transition state for the gas-phase ligand-exchange reaction HfI4 + SiH(CH3)3 → HfHI3 + SiI(CH3)3, singlet PES by ωB97X-D3(BJ) => distance between the Si and I atoms of the bond being made 2.68 Å, Mayer bond index for the forming Si-I bond 0.67